Computed values

- zero-bias junction of FE ZrO2(001) (Pca2_1) with Ti-terminated TiN(111) on both sides, 8 cation planes thick, rock-salt TiN strained to fit the film, abrupt single-domain model, polarization counted from cubic fluorite, with 1/2 O added for each outermost cation at its top interface, at the top electrode: r2SCAN+rVV10 (remark: this method missed its lab check; a band edge is near the Fermi level in r2SCAN+rVV10, so carriers may spill into the film; includes any change in the interface's bonding) effective screening length 0.018 Å